At the rev-vdW-DF2 level, gaseous Cr(C5H5)(allyl)(CO)2 (from the crystal with space group P21/c, Z = 8 per primitive cell, ordered model of the disordered structure) shows a magnitude of the molecular dipole of 4.33 D, a lowest harmonic vibrational frequency of 38 1/cm and a mean Cr–C bond distance of 2.119 Å.
At the HSE06 level, a complex of antisite carbon on the silicon sublattice and gallium substituting for silicon (C_Si–Ga_Si) in 4H-silicon carbide (4H polytype, charge 0, spin 1/2, on the hexagonal site of Si and the quasi-cubic site of Si, about Cs symmetry, nucleus: C with 1 C at 1.59 Å, 2 Si at 1.93 Å and 1 Ga at 2.20 Å, with the most spin) shows an isotropic ¹³C hyperfine coupling constant of 49.6 MHz, an anisotropic ¹³C HFC A_aniso (A∥ = A_iso + 2A_aniso) of 41.4 MHz, an atomic spin population (Voronoi partitioning) of 0.431 electrons, a PAW-sphere s spin population of the atom of 0.015 electrons and a PAW-sphere p spin population of the atom of 0.233 electrons.
At the PBEsol ΔSCF on r2SCAN+rVV10 geometries level, a surface Ir atom (bonded to 9 Ir, and to Mo of the adsorbate; 0.1 Å above the adsorbate-free surface's top heavy atom) beside the adsorbed product of the step MoCl5 → MoCl4* + Cl* on Ir(111) (clean surface) (adsorption density 0.98 nm⁻²) (remark: its lab check passed, but had no case like this; the product may have lower forms) shows a BE(Ir 4f7/2) relative to the Fermi edge with single-line experimental calibration of 60.85 eV and an EB(Ir 4f7/2) − EB(substrate Ir 4f7/2) of 0.04 eV.
According to r2SCAN+rVV10 + harmonic transition-state theory on rescaled r2SCAN geometries and vibrations, Br_i migration in titanium aluminide (P4/mmm, #123) (direction of maximum diffusivity [001], in Br2 at 1 bar, extrapolated from infinite dilution, compound phases not considered) (remark: not checked against measurements; run without spin, though r2SCAN would give the crystal moments) has a log10 permeability in atoms/(m·s) at 100 °C of -56.7, a log10 permeability in atoms/(m·s) at 400 °C of -23.5 and a log10 permeability in atoms/(m·s) at 800 °C of -8.0.
At the RPBE level, Mo at the coincidence interface of Ru(0001) with TiN(001) (one solute atom per 1.01 nm², matched at 16:11 surface cells, rotated by 4.3°, TiN strained by 3.1% and -0.2%) (remark: not checked against measurements; an idealized interface, with no sites tried inside the TiN) shows a segregation energy at the preferred site with respect to the substitutional position in bulk Ru (negative = exothermic) of -0.30 eV.
At the LDA level, rock-salt-structured MgO with Mg-site Be substitution (8 in 16 f.u.) (lowest-energy config. found, stress = 0, SG I41/a, pseudocubic a ≤ b ≤ c) (remark: the same calculation in PBEsol on the r2SCAN+rVV10 structure missed its lab check; the rock-salt cell is probably only metastable; the rock-salt cell is far from its ideal form) shows a clamped-ion permittivity ε∞,a of 2.97, a b-axis optical permittivity of 2.97 and an optical dielectric constant along the c axis of 2.97.
At the r2SCAN on HSE06 geometries level, a complex of boron substituting for silicon and a hydrogen interstitial (B_Si–H_i) in hafnium silicate (I41/amd, #141) (charge -1, spin 1/2, about C1 symmetry, nucleus: B with 3 O at 1.44 to 1.48 Å, part of the defect and with the most spin) (remark: this charge is never the stable one) shows a ¹¹B nuclear quadrupole coupling eQV_zz/h of -0.53 MHz and an atomic spin population (Voronoi partitioning) of 0.429 electrons.
According to ωB97X-D3(BJ), the reactant complex of the gas-phase oxidative addition NbHCp2 + Si2H6 → NbH(SiH3)2Cp2 (in the S = 1 spin state) has an entropy minus the summed entropies of the isolated reactants, all at 1 bar and 298 K of -140.4 J/(mol K), an overall charge on the first reactant's atoms by Hirshfeld (stockholder) partitioning of 0.06 e and a total spin population on the atoms of the first reactant of 1.93.
According to r2SCAN+rVV10, a gain peak (mostly the Si-H stretch of SiH2 bonded to two O; the higher in wavenumber of 2 such) in the infrared difference spectrum (after less before, reacting groups only, field normal to the surface, 20 cm-1 line width) of the step O-H* + O-SiH3* → (O)2SiH2* + H2 (earlier: SiH3(NiPr2) binds at O-H and loses NiPr2 as HNiPr2) on amorphous InGaZnO4 with 6.9 OH per nm² (1.2 nm² cell) (remark: not checked against measurements; one small patch, and a learned potential made the glass; the product may have lower forms) has an IR intensity gain per cell, expressed as a single line of equal peak height of 100 km/mol.
According to r2SCAN, an O atom (neighbours Ga at 1.82 Å (which has 5 O), In at 2.09 Å (5 O), In at 2.31 Å (6 O); 2.55 Å from the defect) at interstitial H (charge -1; as H on metal; nearest metals Ga at 1.7 Å, In at 1.9 Å, Ga at 3.0 Å, In at 3.2 Å and In at 3.4 Å) in amorphous ternary oxide containing indium and gallium in a mole ratio of 2 to 1 (remark: not checked against measurements; a learned potential made the glass; the structure isn't a minimum in HSE06; usually not the lowest form at this charge; without the cell's charged background, about 0.2 eV higher per unit of positive charge; with the core hole its sign may differ) has an O 1s binding energy shift in the initial-state approximation, relative to the O mean in the pristine film of -0.78 eV and a defect-induced initial-state shift in the O 1s binding energy of the same atom of -0.44 eV.
According to collision-limit rate theory on PBE0-D3(BJ)//ωB97X-D3(BJ), the gas-phase ligand exchange MnCp2 + Al(CH3)3 → Mn(CH3)Cp + Al(CH3)2Cp (remark: not checked against measurements; no saddle was found, and the real rate may be far lower; a ground state's spin is unsure) has a log10 k∞ at 100 °C (upper limit, k∞ in cm³ molecule⁻¹ s⁻¹) of -16.2, a log10 k∞ at 200 °C (upper limit, k∞ in cm³ molecule⁻¹ s⁻¹) of -14.7, a log10 k∞ at 300 °C (upper limit, k∞ in cm³ molecule⁻¹ s⁻¹) of -13.6 and a log10 k∞ at 400 °C (upper limit, k∞ in cm³ molecule⁻¹ s⁻¹) of -12.9.
At the HSE06 ΔSCF on r2SCAN+rVV10 geometries level, a surface O atom (bonded to H and Si, and to Sr of the adsorbate; 0.1 Å above the adsorbate-free surface's top heavy atom; one of 2 alike) beside intact adsorbed SrCp2 on α-cristobalite SiO2(101) with 4.9 Q³ silanols/nm² (adsorption density 0.61 nm⁻²) (remark: its lab check passed, but had no case like this) shows an O 1s binding energy (referenced to the vacuum level of the adsorbate-free surface, calibrated to one measured line) of 538.65 eV and an EB(O 1s) − EB(substrate O 1s) of 0.70 eV.
According to HSE06, Cr on Ti's site in anatase TiO2 (I41/amd) (charge +2, spin 1, about Cs symmetry, nucleus: O with 1 Cr at 1.62 Å and 2 Ti at 2.18 to 2.30 Å, 1.62 Å from the atom with the most spin) (remark: a lower, rearranged state exists; the ground state is unsure) has a ¹⁷O HFC principal value Aii (lowest in magnitude) of 0.02 MHz, an intermediate-magnitude principal value of the ¹⁷O hyperfine tensor of 5.37 MHz, an oxygen-17 hyperfine interaction tensor eigenvalue farthest from zero of 17.2 MHz and a core spin-polarisation contribution to A_iso(¹⁷O) of -11.6 MHz.
At the LC-ωPBE-D3(BJ)/SMD//B3LYP-D4 level, the aqueous-phase oxidation of SiH(GeH3)2-GeH3 (a cluster representing SiGe) at the Si-Ge bond by the ClO⁻ ion (3 additional explicit water molecules, 1 M etchant, stepwise oxidation) (remark: this method missed its lab check; the change with temperature is unreliable; only the oxidant's O transfer was searched, and its Cl transfer may be much faster; ωB97M-V's barriers for Ge and SiGe are far above those from measured etch rates) shows a log10 k (Eyring, per bond, k in s⁻¹, 80 °C, 1 M etchant) of -2.1.
According to optB88-vdW//rev-vdW-DF2, the reaction Ni(iPr-amd)2* → Ni(iPr-amd)* + iPr-amd* on Al-terminated Ni2Al3(10-11) (iPr-amd: N,N'-diisopropylacetamidinate) (remark: this method puts whole depositions too far uphill) has a reaction energy E_rxn, non-interacting separate adsorbates of -1.24 eV.
At the r2SCAN-D4 on a saddle from the learned potential OrbMol-v2 level, the gas-phase ligand exchange Co(CH2CHCH2)(CO)3 + Al(CH3)3 → Co(CH3)(CO)3 + Al(CH2CHCH2)(CH3)2 (remark: not checked against measurements; DFT didn't confirm this saddle) shows an Eel(TS) − Eel(separated reactants) for singlet step 1 of 2 of 68.7 kJ/mol.